DFT results

LaMoN3 [P21/m] by PBEsol0 -> calculated electronic band gap 3.04 eV
Na3Mn2BiO6 [C2] by SevenNet-0 (machine-learned potential) -> VRH shear modulus G 38.83 GPa, Young's modulus (Voigt–Reuss–Hill average) 99.56 GPa, Poisson's ratio (Hill) 0.282, isotropic aggregate VP 4.933 km s⁻¹, polycrystalline shear wave velocity 2.718 km s⁻¹, Debye temperature from elastic constants 386.2 K
SiSn [F-43m] by MACE-MPA-0 (machine-learned potential) -> enthalpy of formation 0.14 eV/atom
CaAl2Sb (calcium aluminum antimonide) [P4/mmm] by DFT (r2SCAN) -> V/N 22.5 Å³ per atom
TlTaF8 (thallium tantalum fluoride) [Amm2] by WC -> electron effective mass m* 0.43 m_e
YFeIrSi2 (yttrium iron iridium silicide) [I-4m2] by optB88-vdW -> DOS near EF (about ±0.2 eV) 0.441 states/eV per atom
Li3CrH6 (lithium chromium hydride) [C2/m] by hybrid DFT (HSE06) -> enthalpy of formation -0.30 eV/atom
Mo3Mg intermetallic [Pm-3n] by DFT (PBEsol) -> enthalpy of formation 0.27 eV/atom
W3Pb intermetallic [Pm-3n], +0.5% biaxial strain in the (111) plane by DFT (PBEsol) -> DOS near EF (about ±0.2 eV) 0.569 states/eV per atom, E(ε) − E(0) 0.711 meV/atom, ⟨σ∥⟩ (tension positive) 1.401 GPa
BaMg2Ni3 intermetallic [P4/mmm] by r2SCAN+rVV10 -> enthalpy of formation 0.19 eV/atom
C13H6Se12 [P-1], on the lattice of C13H6S12 by rVV10 -> calculated electronic band gap 0.00 eV
C5H4Cl2OS2 [C2/c] by r2SCAN+D3(BJ)-ATM -> enthalpy of formation -0.25 eV/atom